First-principles data

When Au2CaSrP2 (Imm2, no. 44) is calculated with r²SCAN, the density is 7.337 g/cm3, the mean nearest-neighbour (NN) spacing is 2.712 Å, the a-axis lattice constant is 4.304 Å, the b-axis length is 16.45 Å, the cell length c is 7.462 Å and the mean interatomic distance between strontium and its 12 nearest neighbouring atoms is 3.237 Å.
We ran MACE-MPA-0 (machine-learned potential) on Al2Au2VNb (C2/m, no. 12) and found that its highest Γ-point phonon frequency of the simulation cell is 265.5 1/cm and its energy relative to the composition-weighted average of NbAuAl and VAuAl in their P63/mmc forms is -10.44 meV per atom.
When Mn3V2 (I4/mmm, no. 139) is calculated with r²SCAN (remark: doubtful: a missing or small moment may come from starting with too little spin, or none), the formation energy per atom is 0.03 eV per atom.
We ran HSE on Sn2Ge2SeS2Te (Pm) and found that its calculated band gap is 0.72 eV.
We ran MS-PBEl on Si4C3Ge (P-43m, no. 215) (remark: doubtful: the k-mesh, or the interpolation on it, may be too coarse) and found that its electronic density of states near the Fermi level (within about 0.2 eV) is 0.132 states/eV per atom.
We ran vdW-DF3-opt1 on H5NI2 (Imm2, no. 44) and found that its average volume per atom is 18.7 Å³ per atom.
We ran r²SCAN on InSc2YN4 (Cmmm, no. 65) and found that its a-axis lattice constant is 6.519 Å, its b-axis length is 9.378 Å, its cell length c is 3.301 Å, its density is 5.755 g/cm3, its mean nearest-neighbour (NN) spacing is 2.315 Å and its shortest Sc–neighbor distance in the first coordination shell is 2.319 Å.
In the lab, unstrained CdSiAs2 (chalcopyrite, I-42d) shows a band gap of 1.55 eV (298 K, direct). We ran r²SCAN on chalcopyrite cadmium silicon diarsenide (I-42d, no. 122) (ε_biax = -1% in the (100) plane) and found that its calculated minimum vertical band gap is 1.141 eV.
When Al3Ni2Pt2Co4Si (Fmm2, no. 42) is calculated with PET-OMat-S (machine-learned potential), the average volume per atom is 14.1 Å³ per atom.
We ran GGA-PBEsol on Cu4Au2Pt (I4/mmm, no. 139) and found that its average volume per atom is 14.9 Å³ per atom.
When lithium niobite (LiNbO2) (-1% [11-20] uniaxial strain) is calculated with MS0, the ΔE vs. the undeformed cell is 1.410 meV per atom and the uniaxial stress (tension positive) is -4.293 GPa.
When Pb4CoCuAg2N2 (I4/mmm) is calculated with HISS, the average volume per atom is 20.4 Å³ per atom.